With GGA-PBE, we obtain for Mg3ZnSi2O8 (space group R-3m) (+0.8% biaxial strain in the (0001) plane) an effective mass of electrons of 0.35 m_0.
Calculations on Al₂In₄P₃Sb₃ (space group Cm, No. 8) with PET-OMat-S (machine-learned potential) yield a volume of 28.9 Å3/atom.